First-principles data

surface-fluorinated (-111)-oriented monoclinic HfO2 (fluorine areal density 18.3 nm⁻²), F atom (bonded to C; F-C 1.35 Å) of intact adsorbed hexafluorobutadiene, surface coverage 0.76 nm⁻² by HSE06 ΔSCF on r2SCAN+rVV10 geometries (remark: not checked against measurements; the surface is metastable, as it has a lower form) -> F 1s core-level binding energy shift ΔE_B referenced to F in the 1.35 Å F–C bond of the free C4F6 molecule -0.64 eV
BN (space group F-43m), interstitial Zn, neutral, 1e20 defects/cm³, 300 K, relaxation-time approximation by HSE06 (partly with r2SCAN force constants) + T-matrix and Boltzmann transport (remark: the same calculation in r2SCAN missed its lab check; from a small supercell, whose images affect the defect strongly) -> frequency below which phonons carry 50% of the heat 10 THz, phonon MFP at 50% thermal conductivity accumulation 70 nm
the gas-phase protolysis Sc(NH2)2Br + NH3 → Sc(NH2)3 + HBr by collision-limit rate theory on r2SCAN-D4//ωB97X-D3(BJ) (remark: the same calculation in ωB97M-V missed its lab check on rates; no saddle was found, and the real rate may be far lower; the pair may be trapped as a complex) -> log10 of an upper limit on the rate constant (cm³ molecule⁻¹ s⁻¹) at 100 °C in the high-pressure limit -27.8, log10 of an upper limit on the rate constant (cm³ molecule⁻¹ s⁻¹) at 200 °C in the high-pressure limit -23.9, log10 of an upper limit on the rate constant (cm³ molecule⁻¹ s⁻¹) at 300 °C in the high-pressure limit -21.3, log10 of an upper limit on the rate constant (cm³ molecule⁻¹ s⁻¹) at 400 °C in the high-pressure limit -19.5
amorphous In-Zn oxide (In:Zn = 1:5), O atom (neighbours Zn at 1.91 Å (which has 2 O), Zn at 2.00 Å (4 O), Zn at 2.09 Å (4 O), In at 2.24 Å (6 O); 2.84 Å from the defect) at an O vacancy (charge 0; the missing O was bonded to 1 In and 3 Zn; nearest metals Zn at 1.3 Å, Zn at 1.5 Å, Zn at 2.1 Å, In at 2.6 Å and In at 3.4 Å) by r2SCAN (remark: such values missed their lab check; a learned potential made the glass; includes a lasting rearrangement of the glass) -> ¹⁷O quadrupole coupling constant (C_Q) -1.33 MHz, EFG tensor asymmetry 0.40
MgO (space group Fm-3m), B atom occupying a Mg lattice site neighboring a F atom occupying an O lattice site (B(Mg)–F(O)), charge 0, Cs symmetry, local vibrational mode: the 2nd highest of 2, an asymmetric O-B-O stretch by r2SCAN (remark: its lab check passed, but had no case like this) -> ¹¹B→¹⁰B isotope shift of the harmonic frequency for the defect's B atom 21.1 cm^-1
reaction of adsorbed Mo(CH2CHCH2)4 with adsorbed O to give adsorbed Mo(CH2CHCH2)3(CH2CHCH) and adsorbed OH on Mo(110) pre-covered with 9.1 O atoms per nm², supercell area of 1.75 nm² by rev-vdW-DF2 -> d_TS(C-H), breaking bond 1.72 Å, TS H···O distance (bond formation) 1.08 Å, magnitude of the imaginary frequency at the transition state in the rigid-slab approximation 167 cm^-1, Q_ads^TS (Bader, net) -1.69 e, ZPE correction to E_a,fwd -0.25 eV
the gas-phase ligand exchange Ni(acac)2 + AlH(CH3)2 → NiH(acac) + Al(acac)(CH3)2, acac: acetylacetonate by transition-state theory with Eckart tunneling on PBE0-D3(BJ)//ωB97X-D3(BJ) (remark: not checked against measurements; in ωB97M-V at 300 °C it's limited by collisions, so only an upper bound; a ground state's spin is unsure; overstated, as the saddle lies below the reactants; a second search found a slower path, over a saddle) -> log₁₀[k_∞(100 °C)/(cm³ molec⁻¹ s⁻¹)] -9.5, log₁₀[k_∞(200 °C)/(cm³ molec⁻¹ s⁻¹)] -9.4, log₁₀[k_∞(300 °C)/(cm³ molec⁻¹ s⁻¹)] -9.4, log₁₀[k_∞(400 °C)/(cm³ molec⁻¹ s⁻¹)] -9.4
the gas-phase oxidative addition Cu(hfac) + NH3 → CuH(hfac)(NH2), hfac: hexafluoroacetylacetonate by ωB97M-V//ωB97X-D3(BJ) (remark: this method missed its lab check on transition metals' reaction enthalpies; a species has a lower, rearranged form; a species is a high-lying triplet, not what would really form) -> Δ_rH(298 K) 215.3 kJ/mol, free enthalpy of reaction Δ_rG at 100 °C and 1 bar 262.1 kJ/mol, free enthalpy of reaction Δ_rG at 200 °C and 1 bar 274.8 kJ/mol, free enthalpy of reaction Δ_rG at 300 °C and 1 bar 287.2 kJ/mol, free enthalpy of reaction Δ_rG at 400 °C and 1 bar 299.3 kJ/mol
rock salt Zn0.67Mg0.33O with Si on 4.17% of the cation sites and compensating vacancies on 4.17% of the cation sites, stress-free, one quasi-random Zn28Mg16Si2O48 cell by r2SCAN (remark: not checked against measurements) -> a lattice parameter 4.229 Å
reactant complex of the gas-phase abstraction Cu(Me-amd) + CH3 → Cu(CH3NC(CH3)NCH2) + CH4, doublet; Me-amd: N,N'-dimethylacetamidinate by ωB97X-D3(BJ) -> entropy change from the isolated reactants at 298 K and 1 bar -133.0 J/(mol K), Cu···C separation in the additional bonding contact between the reactants 1.92 Å, Mayer bond order (MBO) of the additional Cu–C bond linking the reactants 1.02, q_Hirshfeld (first reactant fragment) 0.28 e, net spin population on the first reactant fragment 0.84
aqueous conversion of [Ru(C10H12N2O8)(OH)]²⁻ (octahedral, doublet, ligand bound by 2 amine N and 3 carboxyl O) to [Ru(C10H12N2O8)(OH)(H2O)]²⁻ (octahedral, doublet, ligand bound by 2 amine N and 2 carboxyl O), balanced by liquid water; ligand, in any protonation state: ethylenediaminetetraacetate by PBE0-D3(BJ)/SMD//B3LYP-D4 with no outer waters (remark: not checked against measurements) -> ΔG⦵ at 25 °C 17.4 kJ/mol
cassiterite (SnO2), Ga atom occupying a Sn lattice site neighboring a Ga atom occupying a Sn lattice site (Ga(Sn)–Ga(Sn)), charge -1, spin 1/2, about Cs symmetry, nucleus: Sn with 6 O at 2.05 to 2.10 Å, 3.64 Å from the atom with the most spin by PBEsol on HSE06 geometries -> Voronoi spin population of the atom -0.001 electrons
bare Ir(111) surface, band of the symmetric Pt-C stretch of CH3 bonded to Pt (one mode per cell) at the reacting site after the step Pt(MeCp)Me3 → Pt(MeCp)Me2* + Me*, 1.0 nm² surface cell by PBEsol (remark: such values missed their lab check in r2SCAN+rVV10; other bonds also changed, which the equation doesn't show; the product may have lower forms) -> ν̃_harm 520 cm^-1
ordered Hf0.5Zr0.5O2 (space group P-1), Li atom occupying a Hf lattice site (Li(Hf)), ordered alloy by r2SCAN (remark: this charge state isn't settled) -> QTAIM charge of the Li atom with the defect in the +1 charge state 0.90 e, QTAIM charge of the Li atom with the defect in the -1 charge state 0.91 e, QTAIM charge of the Li atom with the defect in the -3 charge state 0.92 e
4H-SiC, Si self-interstitial (Si(i)), 4H polytype, charge +1, spin 1/2, about C1 symmetry, nucleus: C with 4 Si at 1.87 to 1.90 Å, 6.64 Å from the atom with the most spin by DD-PBE0 on HSE06 geometries (remark: this charge is never the stable one; probably depends on the cell's size; sensitive to the k-mesh) -> Voronoi spin population of the atom 0.013 electrons
grain-boundary Mg in fcc Al, S11 (332)[1-10] symmetric tilt boundary, solute coverage of one atom per 1.12 nm² by PBEsol (remark: the same calculation in r2SCAN missed its lab check) -> segregation energy at the preferred site with respect to the substitutional position in bulk Al (negative = exothermic) -0.23 eV
HfO2 in the tetragonal P42/nmc structure with Gd replacing 12.5% of the cations, charge-balanced by vacancies on 3.12% of the O sites, 0% biaxial strain relative to the polar phase's (001) plane, lowest-energy orientation for this phase, one Hf28Gd4O62 SQS cell by HSE06 on r2SCAN+rVV10 geometries (remark: the same calculation in r2SCAN+rVV10 missed its lab check; the tetragonal cell is distorted, and is tetragonal only on average) -> energy relative to the polar orthorhombic Pca2_1 film 0.2 meV per formula unit
SiO2(101) (α-cristobalite, single SiOH: 4.9 nm⁻²), F atom (in C5HCuF6O2; bonded to C; one of 6 alike) of the adsorbed product of the step O-H* + Cu(hfac)2 → O-Cu(hfac)* + Hhfac, surface coverage 0.61 nm⁻² by HSE06 ΔSCF on r2SCAN+rVV10 geometries (remark: its lab check passed, but had no case like this; the product may have lower forms) -> BE(F 1s) relative to E_vac of the surface prior to adsorption (single-line experimental calibration) 694.33 eV
Ru(CH2CHCHCH2)(CO)3* → Ru(CH2CHCHCH)(CO)3* + H* on Ru(0001) already carrying 10.1 × 10¹⁴ O adatoms/cm², supercell area of 1.59 nm² by optB88-vdW//rev-vdW-DF2 (remark: the same calculation in rev-vdW-DF2 missed its lab check on clean surfaces' barriers) -> transition-state energy relative to the gas-phase reactant -0.34 eV, TS energy shift, covered minus clean surface, gas-referenced 3.32 eV
aqueous cleavage of the Si-Ge bond of SiH-Ge at a corner of a ten-atom cage cut from silicon and capped with H, as on a (111) face, with Si elsewhere (a cluster model of SiGe) by HF, with 3 extra explicit water molecules and 1 M etchant, via a direct route with no adduct, other than the lowest route identified by r2SCAN-D4/SMD//B3LYP-D4 (remark: this method missed its lab check; ωB97M-V's barriers for Ge and SiGe are far above those from measured etch rates) -> effective activation Gibbs energy at 25 °C (maximum rise above the lowest preceding minimum, reactants included) 109.4 kJ/mol
Si0.5Ge0.5(100)-(2×1) with the single dangling bond of every dimer atom passivated by H, band of the symmetric C-H stretch of CH2 bonded to C and N (one mode per cell) at the reacting site after the step Si-H* + Hf(NEtMe)4 → Si-Hf(NEtMe)3* + HNEtMe, 1.2 nm² surface cell by r2SCAN+rVV10 (remark: one random arrangement of the alloy; the product may have lower forms) -> ν̃_harm 2906 cm^-1, anharmonic wavenumber estimated from a Morse potential 2770 cm^-1, ν̃_harm with H replaced by ²H 2111 cm^-1
In-substituted perovskite SrHfO3 (1 In_Hf + 1 H_i per 8 f.u.), lowest-energy configuration found, zero stress, space group P1, pseudocubic axes a ≤ b ≤ c, single-domain response at 0 K and constant strain by r2SCAN+rVV10 with PBEsol's Born charges and ε∞ (remark: not checked against measurements) -> ΔD/(ε_0 ΔE) along c between E = ±1 MV/cm 28.3, P_ind (1 MV/cm, c axis, stiffer polarity) 2.41 μC/cm², capacitive energy density on charging to 1 MV/cm along +c or −c, whichever is dielectrically stiffer 1.20 J/cm³, field-induced polarisation along c at 1 MV/cm, softer sense 2.42 μC/cm², dielectric energy storage density at 1 MV/cm along the more polarizable of the +c and −c directions 1.20 J/cm³
amorphous InGaZnO4 of low density (5.24 g/cm³), O atom (bonded to 1 In and 2 Ga; 3.98 Å from the defect) at interstitial H (charge +1; as a hydroxyl; nearest metals Ga at 2.4 Å, In at 2.6 Å, Zn at 2.7 Å, Ga at 2.9 Å and Zn at 3.4 Å) by r2SCAN (remark: not checked against measurements; a learned potential made the glass; without the cell's charged background, about 0.2 eV higher per unit of positive charge; with the core hole its sign may differ) -> initial-state O 1s binding energy relative to the average for oxygen in the defect-free film 0.25 eV, O 1s binding energy shift in the initial-state approximation, relative to the same atom without the defect 0.05 eV
amorphous Ga-Zn oxide (Ga:Zn = 5:1), O atom (bonded to 2 Ga and 1 Zn; 3.46 Å from the defect) at an O vacancy (charge 0; the missing O was bonded to 1 Ga and 2 Zn; nearest metals Ga at 1.5 Å, Zn at 1.6 Å, Zn at 2.5 Å, Ga at 3.2 Å and Ga at 3.5 Å) by HSE06 on r2SCAN geometries (remark: such values missed their lab check; a learned potential made the glass) -> ¹⁷O quadrupole coupling constant (C_Q) 5.10 MHz
aqueous conversion of [WO2(C9H6NO)(OH)2]⁻ (distorted octahedral, singlet, ligand bound by 1 phenolic O and 1 ring N) to [WO3(C9H6NO)]⁻ (trigonal bipyramidal, singlet, ligand bound by 1 phenolic O and 1 ring N), balanced by liquid water; ligand, in any protonation state: 8-hydroxyquinolinate by ωB97M-V/SMD//B3LYP-D4 with no outer waters (remark: not checked against measurements) -> ΔG⦵ at 25 °C 8.3 kJ/mol
an O vacancy with added F near the interface of Al2O3 on Ge(001), 0.4 Å into the amorphous Al2O3 from interface 1, the upper (001) face of Ge against Al2O3 by r2SCAN (remark: one site in one model; includes a wider rearrangement of the stack; its depth differs with its charge; the same calculation in HSE06 missed its lab check) -> energy of the +1/-1 charge transition level above the valence-band maximum of germanium 0.16 eV
1L MoS2 covered by amorphous SiO2, Mo atom (bonded to 1 F at 2.19 Å and 5 S at 2.37 to 2.38 Å; bonded to the added F; 3.0 Å into the monolayer MoS2 from the other interface) at an S vacancy with added 2 F (charge +2; 1.2 Å into the monolayer MoS2 from the interface) in a stack by PBEsol ΔSCF on HSE06+D3(BJ) geometries (remark: atoms' shifts narrowly missed their lab check; one small model of the interface; a final state kept from drawing electrons into an empty level) -> Mo 3d binding-energy shift relative to the defect-free monolayer MoS2 mean line 1.17 eV, initial-state part of the Mo 3d shift (relative to the mean line inside the monolayer MoS2 without the defect) 1.26 eV, final-state (screening) part of the Mo 3d shift (relative to the mean line inside the monolayer MoS2 without the defect) -0.09 eV
hydroxylated wz-ZnO(10-10) surface bearing 3.0 terminal and 3.0 bridging OH plus 3.0 H2O per nm², reaction O-H* + AlMe2(OiPr) → O-AlMe(OiPr)* + CH4 (first ligand exchange), 1.34 nm² supercell by transition-state theory on r2SCAN+rVV10 (remark: this method missed its lab check on barriers) -> common logarithm of the rate constant in s⁻¹ for the adsorbed reactant to cross the barrier at 100 °C 3.3, common logarithm of the rate constant in s⁻¹ for the adsorbed reactant to cross the barrier at 200 °C 5.3, common logarithm of the rate constant in s⁻¹ for the adsorbed reactant to cross the barrier at 300 °C 6.6, common logarithm of the rate constant in s⁻¹ for the adsorbed reactant to cross the barrier at 400 °C 7.5
the reaction Si2H6* → SiH3SiH2* + H* on Si-terminated Mo3Si(110) precovered with 17.0 O per nm², 1.35 nm² cell by RPBE//rev-vdW-DF2 (remark: the layer has a lower arrangement that the search missed; the barrier may be too high, as the path starts above the reactants' lowest state; the surface itself rearranges; counts from the reactant's rearranged layer; the top may be too high, as its layer is in a higher form than the reactant's; the search may have missed a lower arrangement of the layer; may include a further rebuilding of the surface; it binds differently on the clean surface) -> TS energy shift, covered minus clean surface, gas-referenced 5.33 eV
a regular Hf-O bond near the interface of HfSiO4 on Si(001), 1.4 Å into the amorphous HfSiO4 from interface 1, the upper (001) face of Si against HfSiO4, total charge 0, reaction: Hf-O + H2O → Hf-OH + H-O by HSE06 (remark: one path at one site in one model; the bonds that change differ from those named; not checked against measurements) -> energy of the initial state with respect to the neutral site plus free H2O 0.02 eV, transition-state energy relative to the isolated neutral site and gas-phase H2O 1.65 eV, final-state energy relative to the isolated neutral site and gas-phase H2O 1.16 eV
baddeleyite (ZrO2), Al atom occupying a Zr lattice site neighboring the H interstitial (Al(Zr)–H(i)), defect charge -1, electron spin 1/2, point symmetry ~C1 by DD-PBE0 on HSE06 geometries (remark: this charge is never the stable one) -> total spin-up minus spin-down population of the Al atoms 0.00 electrons, total spin-up minus spin-down population of the H atoms 0.01 electrons, total spin-up minus spin-down population of the O atoms 0.29 electrons, total spin-up minus spin-down population of the Zr atoms 0.70 electrons
ordered Ga0.125Al0.875N (space group Cm), K atom occupying a Ga lattice site (K(Ga)), ordered alloy by r2SCAN with HSE06 band edges + a polaron self-interaction correction (remark: such peaks were too low in GaN) -> emission peak energy for radiative electron capture in charge state -1 1.86 eV